DFT results

With GGA-PBE, we obtain for the (010) surface of BaSeS (Cc) (9.9 Å film) an ionization potential of 4.36 eV.